CHC(a) → C2(a) + H(a) on the Ru(10$\bar{1}$5) facet by rev-vdW-DF2 → C–H distance in the transition state, breaking bond 1.53 Å, ν‡ (magnitude of the imaginary frequency, fixed slab) 842 cm^-1, net Bader charge on the adsorbate in the activated complex -0.88 e, ZPE correction to the forward barrier -0.13 eV